Compound & System & Theory & Result \\
\hline
the transition state of the gas-phase silylation Co(tmeda)Cl2 + SiH2Cl2 → Co(SiHCl2)(tmeda)Cl + HCl & quartet path; tmeda: tetramethylethylenediamine & ωB97X-D3(BJ) & d(Co–Cl) of the breaking bond 2.75 Å; Mayer bond order of the breaking Co–Cl bond 0.34; d(H–Si) of the breaking bond 1.73 Å; Mayer bond order of the breaking H–Si bond 0.37; length of the forming Co–Si bond 2.59 Å; Mayer bond order (MBO) of the Co–Si bond being formed 0.51 \\
pre-reactive complex for the silylation reaction CoCl$_2$ + Si$_2$H$_6$ → Co(SiH$_3$)Cl + SiH$_3$Cl in the gas phase & quartet spin state & ωB97X-D3(BJ) & d(Co–Cl) for the bond broken by the reaction 2.18 Å; Mayer bond order for the cobalt–chlorine bond that undergoes cleavage in the reaction 0.89; scissile Si–Si bond distance 2.34 Å; Mayer bond order of the silicon–silicon bond that breaks during the reaction 0.88; distance between the Co and Si atoms that become bonded in the reaction 2.75 Å; Mayer bond index of the Co-Si bond that the reaction creates 0.23 \\